- hydroxylated monoclinic ZrO2(-111), with 4.5 bridging OH per nm², C atom (bonded to 2 H and 2 C; one of 2 alike) of intact adsorbed tricarbonyl(1,3-cyclohexadiene)ruthenium, coverage 0.75 per nm²: r2SCAN on r2SCAN+rVV10 geometries Bader charge of C (ground state) 0.06 e, Bader charge of C (with the core hole, counting its charge) -1.06 e, adsorbate's gain of Bader electrons with the core hole (which overstates the charge transfer) 0.07